First-principles data

| formula | system | theory | remark | energy of adsorption of the unreacted species (exothermic taken as negative) [eV] | ΔE_rxn (separated reactants → separated products) [eV] | reaction energy ΔE_r before product desorption, referenced to the separated reactants [eV] | energy required to desorb the gaseous product [eV] |
|---|---|---|---|---|---|---|---|
| a-SiO₂ at a surface coverage of 4.1 OH/nm² | reaction O-SiH2Me* + H2O → O-SiHMe(OH)* + H2 (co-reactant's ligand exchange; following O-H* + SiH3Me → O-SiH2Me* + H2; the grafted Si is bonded to one O of the surface), cell area 1.45 nm² | HSE06-D3(BJ)//r2SCAN+rVV10 with a ωB97M-V cluster correction | not checked against measurements; one patch of a glass that a learned potential made | -0.61 | -1.21 | -1.24 | 0.04 |